MACE-MPA-0 (machine-learned potential) predicts that HfWO<sub>5</sub> in Pmn2<sub>1</sub>, orthorhombic has a bulk modulus of 173 GPa.
MACE-MPA-0 (machine-learned potential) gives Cd<sub>2</sub>SbTaAs<sub>4</sub> in Pmm2, orthorhombic a bulk modulus of 51 GPa.
PET-MAD-S 1.6 (machine-learned potential) predicts that InScN<sub>2</sub> in P3m1, trigonal has a bulk modulus of 132 GPa.
PBE+D3(BJ) gives KCl (muriate of potash) a bulk modulus of 22 GPa. In the lab, it shows a bulk modulus of 17.4 GPa (ultrasonic).
PET-OMAD-S (machine-learned potential) predicts that B2 TiRu in Pm-3m has a bulk modulus of 206 GPa.
MACE-MPA-0 (machine-learned potential) gives MgSnN<sub>2</sub> (magnesium tin nitride) in R3m, rhombohedral a bulk modulus of 129 GPa.
GFN1-xTB (tight binding) gives GeSi7C8 in P3m1 a bulk modulus of 199 GPa.
EAM (force field) predicts that CoNi<sub>2</sub>Cu in R3m, rhombohedral has a bulk modulus of 162 GPa.
GFN1-xTB (tight binding) predicts that PbGeSi<sub>14</sub> in P-42m, tetragonal has a bulk modulus of 77 GPa.
SevenNet-l3i5 (machine-learned potential) predicts that Sn3SSeTe in P3m1 (using the Pb3SSeTe cell parameters) has a bulk modulus of 22 GPa.
MACE-MPA-0 (machine-learned potential) predicts that TaGeC<sub>2</sub> in P3m1, trigonal (ordered, space group P3m1, 38% unlike pairs) has a bulk modulus of 171 GPa.
MACE-MPA-0 (machine-learned potential) predicts that NiFe9 in P-6m2 has a bulk modulus of 68 GPa.
SevenNet-l3i5 (machine-learned potential) gives Ca<sub>2</sub>TiMnO<sub>6</sub> in P4/mmm, tetragonal (remark: not the ground state) a bulk modulus of 154 GPa.
SevenNet-0 (machine-learned potential) gives Te (tellurium) in Pmma, orthorhombic (remark: doubtful: it relaxed to a cell whose proportions differ from the given one's by over 8%) a bulk modulus of 49 GPa. Experiment gives Te (P3121) a bulk modulus of 23 GPa (298 K, isothermal).
MACE-MPA-0 (machine-learned potential) predicts that GeHf<sub>2</sub>O<sub>6</sub> in C2, monoclinic has a bulk modulus of 21 GPa.
DFT (PBEsol) gives IrCo<sub>2</sub> in P-3m1, trigonal (remark: not the ground state) a bulk modulus of 267 GPa.